Simulation summary

compound; system; functional; In 5s share of the extra electron's orbital in the fragmented anion [%]; Cl 3p share of the extra electron's orbital in the fragmented anion [%]; In 5p share of the extra electron's orbital in the fragmented anion [%]; share of the extra electron's orbital in the fragmented anion that lies outside the free atoms' occupied shells [%]; root-mean-square radius of the extra electron's orbital in the fragmented anion [Å]
gaseous InCl3(CO); name: carbonyltrichloroindium; ωB97M-V//ωB97X-D3(BJ); 40; 32; 19; 7; 2.1